First-principles data

[HSE06] Y3AuAl3Si2 in P-62m: lowest q = 0 optical phonon frequency ν_opt (minus sign if imaginary) = 82.00 1/cm
[HSE06] Nb4Ti in R-3m (remark: doubtful: it includes the strain energy of another functional's geometry): E_f = 0.0 eV per atom
[G0W0+BSE] HfO2 (hafnium oxide) in Pmn21, +1.12% shear strain between [100] and [010]: binding energy of the lowest zero-momentum exciton = 0.595 eV, lowest bright exciton energy = 5.527 eV, index of refraction at 589 nm (excitons included) = 2.208; vs experimental value: unstrained HfO2 (phase not stated): refractive index = 1.95 (infrared)
[HSE06] AlCsSe3 in Cc, +1.6% biaxial strain in the (001) plane (remark: without LO-TO splitting): highest phonon wavenumber at q = 0 (without LO–TO splitting) = 404 1/cm
[SG4] Y2Si3N6 in C2/m: theoretical VBM–CBM gap = 2.0 eV
[PET-OMat-S (machine-learned potential)] Co2HfSi2 in I4/mmm, +1% biaxial strain in the (110) plane: energy relative to the unstrained structure = 3.094 meV per atom, avg. in-plane stress (+ = tension) = 3.632 GPa
[GFN1-xTB (tight binding)] ordered AlP0.5As0.5 in R3m, +2.25% biaxial strain in the (0001) plane: V/N = 22 A^3/atom
[CHGNet 0.3.0 (machine-learned potential)] A15 Mo3Sn in Pm-3n, -3% biaxial strain in the (001) plane (remark: without LO-TO splitting): highest phonon wavenumber at q = 0 (without LO–TO splitting) = 198 1/cm
[r2SCAN] Ga5FeLa in P4/mmm (remark: not the ground state; doubtful): density of states N(E) averaged over approximately E_F ± 0.2 eV = 0.476 states/eV per atom
[MACE-MPA-0 (machine-learned potential)] Zn4SnSe5 in Imm2: V/N = 26 A^3/atom
[r2SCAN] Lu3Se2SF3 in R32: directionally averaged hole effective mass (harmonic mean) = 0.529 m₀
[PBEsol] α-cristobalite germanium dioxide in P41212, +2.25% uniaxial strain along [100], other dimensions held (remark: without LO-TO splitting): highest phonon wavenumber at q = 0 (without LO–TO splitting) = 916 1/cm; vs experimental value: unstrained GeO2 (rutile, P42/mnm): highest zone-centre phonon = 870 cm⁻¹ (B2g Raman)
[r2SCAN] In4PNSb2 in Amm2: D_calc = 5.740 g/cc, average nearest-neighbor distance ⟨d_NN⟩ = 2.452 Å, cell parameter a = 4.177 Å, cell length b = 8.480 Å, unit-cell edge length c = 12.21 Å, average N-site bond length (4 nearest neighbors) = 2.301 Å
[r2SCAN+rVV10] Sn2ZnCoO6 in R3: E_f = -1.7 eV per atom
[LDA] SrAuSi in Pmma (remark: doubtful: it includes the strain energy of another functional's geometry): E_f = -0.6 eV per atom
[r2SCAN] Mg2ZnO3 in Immm, +0.8% uniaxial strain along [001]: energy relative to the unstrained structure = 0.523 meV per atom, uniaxial normal stress (compression negative) = 2.285 GPa
[EAM (force field)] CoAl4 in R-3m: V/N = 15 A^3/atom
[HISS] cubic germanium telluride: theoretical E_g (direct) = 0.547 eV
[r2SCAN+rVV10] Ta4Sr2Pb3Ba3O18 in P-6: directionally averaged hole effective mass (harmonic mean) = 5.143 m₀, Ba3SrTa2O9–Pb3SrTa2O9 mixing energy (P63/m endmembers as reference) = 5.673 meV per atom
[PBEsol] Ag2NaLiI4 in I-42m: E_f = -0.8 eV per atom
[HSE06] ScCdAsSe in R3m: theoretical VBM–CBM gap = 2.5 eV
[HISS] TlAgNa2Cl6 in R3: elastic stiffness c44 = 6.59 GPa, Poisson's ratio from the Hill-averaged bulk and shear moduli = 0.380, v_L (polycrystal) = 3.124 km/s, transverse sound velocity v_t of the polycrystalline aggregate = 1.373 km/s, Debye characteristic temperature from elastic data = 157.2 K
[PBEsol] ZnK2MgH5F in I4mm: directionally averaged hole effective mass (harmonic mean) = 0.474 m₀, Hill shear modulus = 25.18 GPa, VRH Young's modulus = 62.31 GPa, Γ-point frequency of the computational cell's topmost phonon branch = 1390 1/cm, Poisson's ratio from the Hill-averaged bulk and shear moduli = 0.237, v_L (polycrystal) = 5.277 km/s
[r2SCAN+D3(BJ)] VLa2CdO6 in R-3: V/N = 13 A^3/atom
[r2SCAN] Cd2K3Cl7 in I4/mmm: electron effective mass = 0.46 m₀
[PBEsol] ordered In0.4Sc0.6N in C2/m: Hill shear modulus = 123.5 GPa, VRH Young's modulus = 306.6 GPa, Poisson's ratio from the Hill-averaged bulk and shear moduli = 0.242, v_L (polycrystal) = 7.673 km/s, transverse sound velocity v_t of the polycrystalline aggregate = 4.479 km/s
[GAM] SrRuP in P4/nmm: E_f = -0.7 eV per atom
[LDA] AgPdSc in P63/mmc: V/N = 17 A^3/atom
[r2SCAN] Al2BP3 in I-4m2: E_f = -0.4 eV per atom
[v2-sregTM] Ti2MoAl in Fm-3m: density of states N(E) averaged over approximately E_F ± 0.2 eV = 0.694 states/eV per atom, Fermi-surface average of v_F = 3.182 10⁵ m/s
[PBEsol] Ag5Zn in P4/mmm: E_f = 0.0 eV per atom
[r2SCAN] PbTiO3 (lead titanate) in P21/m, -1.5% biaxial strain in the (100) plane: lowest q = 0 optical phonon frequency ν_opt (minus sign if imaginary) = 48.34 1/cm, average high-frequency dielectric constant = 5.109, long-wavelength refractive index n_∞ averaged over polarisation directions = 2.260; vs experimental value: unstrained PbTiO3 (P4mm): electronic permittivity = 6.25; unstrained PbTiO3 (tetragonal, P4mm): refractive index = 2.75 (at 589 nm)